Simulation summary

Task: estimate the r²SCAN+rVV10 result for Hf single atom on a free-standing 1H-MoS₂ monolayer with a single O-for-S substitution in the top S layer (where it lands from below).
Answer: Bader charge of Hf 1.23 e, Hirshfeld moment of Hf 1.79 μB, net spin moment 4 μB, shortest Hf-S distance 2.39 Å and shortest Hf-Mo distance 3.18 Å

Task: estimate the transition-state theory on rev-vdW-DF2//r²SCAN+rVV10 result for the reaction RuCp2 → C10H9Ru* + H* (by C-H scission; RuCp2 = bis(cyclopentadienyl)ruthenium) at a full inhibitor layer of butanethiol (bound by BuSH → C4H9S* + ½ H2; 5.7 per nm²), less one molecule per cell, on pristine Ru(0001) (1.57 nm² cell, gas at 10 Pa) (remark: not checked against measurements; an unconfirmed saddle; assumes that the H is carried off; with estimated vibrations).
Answer: log10 of the net rate per site in s⁻¹, ignoring competing reactions (150 °C) -10.0, log10 of the net rate per site in s⁻¹, ignoring competing reactions (250 °C) -8.2 and log10 of the net rate per site in s⁻¹, ignoring competing reactions (350 °C) -6.9

Task: estimate the PBEsol on HSE06 geometries result for a Ga_N center in alpha-GaN (charge +2, spin 1, about C3v symmetry, nucleus: Ga with 4 Ga at 2.37 to 2.59 Å, part of the defect and with the most spin).
Answer: quadrupole coupling eQVzz/h of ⁶⁹Ga 90.6 MHz and net spin on the atom (in its Voronoi cell) 0.685 electrons

Q: What does transition-state theory on r²SCAN+rVV10 give for the reaction O-H* + MoO2Br2 → O-MoO2Br* + HBr at a full inhibitor layer of aniline (bound by aniline + OH* → C6H6N* + H2O; 4.5 per nm²) on a-Al₂O₃ with a surface OH coverage of 7.2 per nm² (1.11 nm² cell, gas at 10 Pa) (remark: not checked against measurements; from a constrained structure, not a true saddle; one patch of a glass that a learned potential made; the slab has a lower form; the top may be a constrained point on the way into the layer; with estimated vibrations)?
A: The log10 of the net rate per site in s⁻¹, ignoring competing reactions (250 °C) is -14.3, the log10 of the net rate per site in s⁻¹, ignoring competing reactions (400 °C) is -11.4 and the log10 of the net rate per site in s⁻¹, ignoring competing reactions (550 °C) is -9.4.

Q: What does rev-vdW-DF2 give for the band of the antisymmetric Si-H stretch of SiH3 bonded to Si (one mode per cell) at the reacting site after the step SiH3Cl(g) → SiH3* + Cl* (at two bonded surface atoms (bare Si and bare Si)) on H/Si(110) (H-capped everywhere but the reacting site) (1.3 nm² cell) (remark: not checked against measurements; the product may have lower forms)?
A: The infrared intensity (per cell, field normal to the surface) is 5.7 km/mol.

Q: What does r2SCAN meta-GGA give for H_O (one H on an O site) in amorphous In-Ga-Zn oxide with In:Ga:Zn = 1:3:2 (charge 0, with H bonded to Ga at 1.63 Å, In at 2.25 Å, and 2.75 Å from the nearest O) (remark: a learned potential made the glass)?
A: The Bader charge of H is -0.46 e.

Task: estimate the r2SCAN meta-GGA result for polar orthorhombic ZrO₂ (space group Pca2_1) with 6.25% of the cations replaced by La and 3.12% of the anions replaced by H (stress-free, one quasi-random Zr30La2O62H2 cell, single domain, axis 1 the long one and 3 along the polarization as counted from fluorite) (remark: not checked against measurements).
Answer: elastic constant C11 322 GPa, elastic constant C22 360 GPa, elastic constant C33 354 GPa, elastic constant C23 122 GPa, elastic constant C13 96 GPa and elastic constant C12 126 GPa

Task: estimate the rev-vdW-DF2 result for the reaction Rh(acac)(cod)* → Rh(CH3C(O)CHC(CH2)O)(cod)* + H* on Rh(111) precovered with 1.3 acac per nm² (1.57 nm² cell, acac: acetylacetonate, cod: 1,5-cyclooctadiene).
Answer: C-H distance in the transition state (breaking bond) 1.49 Å, magnitude of the transition state's imaginary frequency (rigid slab) 888 cm-1, net Bader charge on the adsorbate in the transition state -0.29 e and zero-point correction to the forward barrier -0.13 eV

Task: estimate the scalar-relativistic r²SCAN result for an isolated pair of neutral In and Pb atoms (lowest electronic state found, the interaction energy over the bare nuclei's repulsion) (remark: not checked against measurements; lacks spin-orbit coupling, which matters here).
Answer: screening function (2 Å apart) 0.000128, screening function (2.2 Å apart) 2.09e-05, screening function (2.4 Å apart) -4.63e-05 and screening function (2.6 Å apart) -8.26e-05

Task: estimate the r²SCAN + Landauer transport result for the RuAl(110)/H/RuAl(110) sandwich (CsCl-type RuAl, 7.9 H atoms per nm²) (listed from the bottom up, close-packed rows parallel) (remark: this method missed its lab check on sharp joins of pure metals; an idealized interface; it has moments that may be an artifact).
Answer: specific resistance 0.258 fΩ m², mean electron reflection probability 26.0 % and Landauer conductance per area 1.006 ×10¹⁵ S/m²

Q: What does harmonic transition-state theory on rev-vdW-DF2 give for the surface reaction MoH(ads) → Mo(ads) + H(ads) on Mo(321) (remark: this method missed its lab check on barriers)?
A: The log10 of the forward rate constant in s⁻¹ (200 °C) is 11.8, the log10 of the forward rate constant in s⁻¹ (300 °C) is 12.0, the log10 of the forward rate constant in s⁻¹ (400 °C) is 12.2 and the log10 of the backward rate constant in s⁻¹ (300 °C, per site at unit coverages) is 11.3.

Task: estimate the r²SCAN+rVV10 result for Si/Ce co-substituted Pca2₁ ZrO₂ (Si on 6.25% of cation sites, Ce on 6.25% of cation sites) (stress-free, one quasi-random Zr28Si2Ce2O64 cell, single domain, axis 1 the long one and 3 along the polarization as counted from fluorite).
Answer: clamped-ion piezoelectric constant e33 0.57 C/m², internal-strain part of the piezoelectric constant e33 -2.67 C/m² and clamped-ion elastic constant C33 418 GPa

Task: estimate the ωB97M-V//ωB97X-D3(BJ) result for the gas-phase protolysis Ir(MeCp)(cod) + HCl → Ir(cod)Cl + MeCpH (MeCpH: 1-methylcyclopentadiene, cod: 1,5-cyclooctadiene).
Answer: Eckart tunneling factor at the highest transition state (100 °C) 1, Eckart tunneling factor at the highest transition state (200 °C) 1, Eckart tunneling factor at the highest transition state (300 °C) 1 and Eckart tunneling factor at the highest transition state (400 °C) 1

Q: What does r²SCAN+rVV10 give for the reaction Si-O + H2O → Si-OH + H-O of one molecule with one Si-O bond in OSG (SiCOH) with two methyl groups per three Si atoms (modeled as Si₂₇C₁₈O₄₅H₅₄) (at one 1.63 Å bond picked as typical, with the attacked Si bonded to 3 O and 1 C, and the leaving O to 2 Si at an angle of 145° to the bond) (remark: the glass is a bond-switching model)?
A: The zero-point correction to the energy of the molecule beside the bond before it reacts (relative to the free gas and the empty glass) is 0.08 eV, the zero-point correction to the transition-state energy (relative to the free gas and the empty glass) is 0.00 eV and the zero-point correction to the reaction energy (from the free gas and the empty glass) is 0.10 eV.

Q: What does r²SCAN-D4//ωB97X-D3(BJ) give for the gas-phase ion-pair formation e⁻ + Co(CO)2(NO)(NCMe) → Co(CO)(NO)(NCMe)⁻ + CO⁺ + e⁻ (NCMe: acetonitrile) (remark: not checked against measurements)?
A: The thermochemical threshold energy at 0 K is 14.64 eV.

Task: estimate the HSE06 + Boltzmann transport with a constant mean free path result for A15 V₃Co (r2SCAN structure) (remark: the same calculation in r2SCAN missed its lab check).
Answer: apparent carrier density from the size of the mean Hall coefficient at 295 K 2.05 ×10²² cm⁻³ and Hall mobility at 295 K per nm of mean free path 1.89 cm²/(V s)

Q: What does r²SCAN on r²SCAN+rVV10 geometries give for wz-AlN with V_N at the 180° DW on (11-20) (the armchair inversion boundary, charge +1, one defect per 107 Å² of wall, wall moving held flat) (remark: not checked against measurements)?
A: The barrier for the same area of wall without the defect is 2.048 eV.

Q: What does ωB97M-V//ωB97X-D3(BJ) give for gaseous AlF3(thf) (name: trifluoro(tetrahydrofuran)aluminium)?
A: The C 2p share of the extra electron's orbital in the rearranged anion is 84 %, the O 2p share of the extra electron's orbital in the rearranged anion is 8 %, the H 1s share of the extra electron's orbital in the rearranged anion is 6 % and the root-mean-square radius of the extra electron's orbital in the rearranged anion is 1.7 Å.

Q: What does harmonic transition-state theory on RPBE//rev-vdW-DF2 give for CH₂OH(ads) → CH₂(ads) + OH(ads) on IrSi(011) with Si termination, axes b < a < c?
A: The log10 of the forward rate constant in s⁻¹ (200 °C) is 12.4, the log10 of the forward rate constant in s⁻¹ (300 °C) is 12.5, the log10 of the forward rate constant in s⁻¹ (400 °C) is 12.6 and the log10 of the backward rate constant in s⁻¹ (300 °C, per site at unit coverages) is -0.7.

Task: estimate the LAK on r²SCAN geometries result for an O atom (bonded to 1 In, 1 Ga and 2 Zn; 2.61 Å from the defect) at an O vacancy holding two H (charge +2; as one H on metal and a hydroxyl; the missing O was bonded to 1 Ga and 3 Zn; nearest metals Ga at 1.8 Å, Zn at 2.1 Å, Zn at 2.3 Å, Zn at 2.8 Å and Zn at 3.3 Å) in amorphous 1:3:6 indium-gallium-zinc oxide (remark: such values missed their lab check; a learned potential made the glass; the structure isn't a minimum in HSE06; the sign means little, as η is near 1).
Answer: quadrupole coupling C_Q of ¹⁷O -2.55 MHz

Task: estimate the transition-state theory on r²SCAN+rVV10 result for the reaction [C5H4N]* + HfI4 → I* + [C5H4N]HfI3* at a full inhibitor layer of pyridine (bound by pyridine → C5H4N* + ½ H2; 4.7 per nm²), less one molecule per cell, on pristine Cu(111) (1.48 nm² cell, gas at 10 Pa) (remark: not checked against measurements; a higher saddle may lie on the way; with estimated vibrations).
Answer: log10 of the forward rate per site in s⁻¹, ignoring the reverse reaction (250 °C) 3.9

Q: What does r2SCAN meta-GGA give for polar orthorhombic (Pca21) HfO2 with Sc on 6.25% of the cation sites and compensating vacancies on 1.56% of the O sites (stress-free, one quasi-random Hf30Sc2O63 cell, single domain, axis 1 the long one and 3 along the polarization as counted from fluorite) (remark: not checked against measurements)?
A: The elastic constant C44 is 90 GPa, the elastic constant C55 is 86 GPa and the elastic constant C66 is 124 GPa.

Task: estimate the r²SCAN+rVV10 result for the reaction [C2HN3]H* + RuO4 → [C2HN3]ORuO2(OH)* at a full inhibitor layer of 1,2,4-triazole (bound by triazole + OH* → C2H2N3* + H2O; 3.4 per nm²), less one molecule per cell, on amorphous SiO2 with 4.1 OH per nm² (1.45 nm² cell) (remark: not checked against measurements; from a constrained structure, not a true saddle; one patch of a glass that a learned potential made; the slab has a lower form).
Answer: transition-state energy (relative to the separated reactants) 0.55 eV and activation barrier (from the adsorbed state) 1.09 eV

Q: What does r2SCAN meta-GGA give for a B_Hf center in baddeleyite-type HfO₂ (charge -1, B relaxed off the site, like an interstitial beside a vacancy)?
A: The distance from B to O (the 6th to 7th nearest O among the neighbors of B and of its starting site) is 3.26 Å and the stretching force constant between B and O (the 6th to 7th nearest O among the neighbors of B and of its starting site) is -0.7 eV/Å².

Q: What does LAK on r²SCAN geometries give for an O atom (bonded to 2 In, 1 Ga and 1 Zn; 3.63 Å from the defect) at interstitial H (charge -1; as H on metal; nearest metals Zn at 1.9 Å, In at 1.9 Å, In at 2.1 Å, In at 3.2 Å and In at 3.3 Å) in amorphous 2:2:1 indium-gallium-zinc oxide (remark: such values missed their lab check; a learned potential made the glass; usually not the lowest form at this charge)?
A: The quadrupole coupling C_Q of ¹⁷O is -0.86 MHz.

Task: estimate the DFT (PBEsol) result for polar orthorhombic (Pca21) ZrO2 with Sc on 6.25% of the cation sites and Mo on 3.12% of the cation sites (stress-free, one quasi-random Zr29Sc2MoO64 cell, single domain, axis 1 the long one and 3 along the polarization as counted from fluorite) (remark: not checked against measurements).
Answer: elastic constant C44 79 GPa, elastic constant C55 78 GPa and elastic constant C66 114 GPa

Task: estimate the r²SCAN+rVV10//rev-vdW-DF2 result for adsorbed Co(CH₂CHCH₂)(CO)₂ on Al/Co-terminated CoAl(110) (remark: the same calculation in rev-vdW-DF2 missed its lab check; the energy of spin polarization is rev-vdW-DF2's; the slab's lower magnetic state isn't used).
Answer: formation energy (against Co(s), CH4(g), H2O(g) and H2(g)) 5.08 eV

Q: What does r²SCAN+rVV10 give for the reaction As (adatom) + Ge (top layer) → As (top layer) + Ge (adatom) (incorporation of an adatom) on adsorbate-free Ge-terminated Si(001) surface with 2×1 periodicity (2.36 nm² cell) (remark: not checked against measurements)?
A: The incorporation energy (negative if favourable) is -0.53 eV.

Q: What does RPBE give for Ti(0001)-supported Rh5 cluster (lowest form found, unreacted with the surface) (remark: the same calculation in r2SCAN+rVV10 missed its lab check; a larger cell may hold a lower, longer shape; the slab's magnetism may be an artefact)?
A: The binding energy per atom against isolated adatoms (positive if bound) is -0.05 eV, the energy to detach one atom as an isolated adatom is -0.14 eV, the energy per atom relative to the bulk metal is -1.12 eV, the binding energy per atom against free atoms (positive if bound) is 6.11 eV and the energy to split into adsorbed clusters of 3 and 2 atoms is -0.09 eV.

Task: estimate the r²SCAN+rVV10 result for atomic H adsorbed on θ-TaN(0001), with a full layer of NH in the places of the next N (coverage 1.12 per nm²) (remark: an idealized termination).
Answer: shortest bond from adsorbate H to surface Ta 1.76 Å

Q: What does r²SCAN+rVV10 give for the reaction O-H* + O-Zr(NMe2)3* → (O)2Zr(NMe2)2* + HNMe2 (later ligand exchange; following O-H* + Zr(NMe2)4 → O-Zr(NMe2)3* + HNMe2; the grafted Zr is bonded to two O of the surface) on hydroxylated monoclinic ZrO2(-111), with 4.5 bridging OH per nm² (1.33 nm² cell) (remark: not checked against measurements)?
A: The reaction energy (to the separated products, at the best site found) is 0.93 eV and the reaction energy (to the adsorbed products, before desorption) is 0.62 eV.

Q: What does HSE06 on r²SCAN geometries give for a Zn atom (neighbours O at 1.89, 2.00, 2.05 and 2.06 Å; nearest metal In at 2.77 Å; 2.06 Å from the defect) at an O vacancy (charge +1; the missing O was bonded to 2 In and 1 Zn; nearest metals In at 2.0 Å, Zn at 2.1 Å, In at 2.3 Å, In at 3.1 Å and Zn at 3.8 Å) in amorphous In-Zn oxide (In:Zn = 1:1) (remark: not checked against measurements; a learned potential made the glass; it may ionize in a larger cell; the isotropic part lacks core polarization; this form is never the stable one in HSE06)?
A: The isotropic ⁶⁷Zn hyperfine coupling is 3.2 MHz, the principal ⁶⁷Zn hyperfine value (smallest in size) is 1.2 MHz, the principal ⁶⁷Zn hyperfine value (middle in size) is 3.1 MHz and the principal ⁶⁷Zn hyperfine value (largest in size) is 5.4 MHz.